When Ag on Mo's site in free-standing monolayer 2H-MoS2 is calculated with rev-vdW-DF2 (remark: not checked against measurements), the neutral formation energy relative to fcc Ag and bcc Mo is 6.77 eV.

We ran rev-vdW-DF2 on Cl adsorbed on free-standing single-layer 2H-MoSe$_2$ (remark: not checked against measurements) and found that its formation energy for charge state q = 0, with Cl$_2$ gas as the source is 0.26 eV.

When Re on W's site beside a vacancy of Se in free-standing monolayer 2H-WSe2 is calculated with HSE06 hybrid DFT (remark: a hybrid suits the metal reservoir poorly; a lower bound, as the guest's own compounds aren't counted; not checked against measurements), the formation energy of the neutral defect (W-rich, Re from hcp Re) is 2.67 eV and the formation energy of the neutral defect (Se-rich, Re from hcp Re) is 1.70 eV.

We ran HSE06 hybrid DFT on Hf_W+V_S defect complex in free-standing 2H-WS$_2$ single layer (remark: a lower bound, as the guest's own compounds aren't counted; not checked against measurements) and found that its formation energy of the neutral defect (W-rich, Hf from hcp Hf) is 1.19 eV and its formation energy of the neutral defect (S-rich, Hf from hcp Hf) is -0.19 eV.